the gas-phase dissociative ionization e⁻ + TaCl(OEt) → Ta(OEt) + Cl⁺ + 2 e⁻ by CCSD(T)//ωB97X-D3(BJ) (remark: not checked against measurements; a ground state's spin is unsure; spin-contaminated) -> thermochemical threshold energy at 0 K 18.21 eV